Computed values

Compound & Symmetry & Method & Result \\
\hline
KPPt & #198 & PBEsol & phonon-limited resistivity at 300 K along the best direction 36.67 μΩ cm; ratio of the highest to the lowest resistivity by direction 1.00; phonon-limited resistivity at 77 K by Ziman's formula 5.11 μΩ cm; rise of the phonon-limited resistivity with temperature at 300 K 0.38 % per K; Drude lifetime of the electrons at 300 K 19.0 fs; plasma energy in PBEsol 2.65 eV \\
LaAgMo2O8 (silver lanthanum molybdate) & #82 & B3LYP & calculated band gap 4.60 eV \\